First-principles data

Compound, Case, Method, Remark, Base-10 logarithm of the uptake rate on W(110) relative to Si3N4 at 150 °C, Base-10 logarithm of the uptake rate on W(110) relative to Si3N4 at 250 °C, Base-10 logarithm of the uptake rate on W(110) relative to Si3N4 at 350 °C
adsorbate-free W(110) against non-crystalline Si3N4 with 4.3 NH2 and 4.3 NH per square nanometre, "initial uptake of tetrakis(dimethylamido)hafnium after the inhibitor butanal (100 Pa; a full layer wherever it stays), precursor pressure of 10 Pa", transition-state theory on optB88-vdW//r²SCAN+rVV10 (no better than guessing on published processes), "r2SCAN+rVV10 missed its lab check on sticking probabilities; first steps on ideal surfaces, not a film's selectivity; one patch of a glass that a learned potential made; the slab has a lower form; this approach missed its lab check on selectivity; uptake on W(110) may be too high", -15.8, -13.1, -11.0